Simulation summary

TaSc3O7 in C2221, No. 20 by HSE (remark: doubtful) → hole effective mass mh* harmonically averaged over directions 1.848 mₑ
TiBi2CaO6 in R3, No. 146 by PBEsol+U (remark: doubtful) → hole effective mass mh* harmonically averaged over directions 2.011 mₑ
SnGeSTe in Pmn21, No. 31 by rVV10 → hole effective mass mh* harmonically averaged over directions 0.289 mₑ, isotropic shear modulus μ (Hill approximation) 11.90 GPa, Hill-averaged Young's modulus 30.87 GPa, maximum zone-centre vibrational frequency of the computational cell 248.9 cm-1, ν_VRH 0.297
CaPb2S3 in P-3m1, No. 164 by TASK → hole effective mass mh* harmonically averaged over directions 0.287 mₑ